DFT (r2SCAN) gives tetragonal VCuZn (space group I4mm) a V 3d PDOS per atom integrated over occupied states of 4.1, a barycentre of the filled part of the V 3d band referenced to the Fermi energy of -1.49 eV, a Cu 3d PDOS per atom integrated over occupied states of 9.7, a barycentre of the filled part of the Cu 3d band referenced to the Fermi energy of -3.29 eV, a Zn 3d PDOS per atom integrated over occupied states of 10 and a barycentre of the filled part of the Zn 3d band referenced to the Fermi energy of -7.50 eV. r2SCAN+rVV10 gives orthorhombic Cs2BeHfTe4 (space group Fddd) a Cs 5p PDOS per atom integrated over occupied states of 6.0, a centre of gravity of the occupied Cs 5p states with respect to the top of the valence band of -8.53 eV, a Hf 5d PDOS per atom integrated over occupied states of 2.9, a Te 5s PDOS per atom integrated over occupied states of 1.7, a centre of gravity of the occupied Te 5s states with respect to the top of the valence band of -10.37 eV and a Te 5p PDOS per atom integrated over occupied states of 4.6.